[GGA-PBE] ordered CdSe0.5S0.5 (space group P-4m2): excess enthalpy over a mechanical mixture of F-43m CdS and F-43m CdSe = 6.040 meV atom⁻¹
[WC] ordered CdSe0.25S0.75 (space group P-43m) (remark: doubtful: it includes the strain energy of another functional's geometry): excess enthalpy over a mechanical mixture of F-43m CdS and F-43m CdSe = 4.416 meV atom⁻¹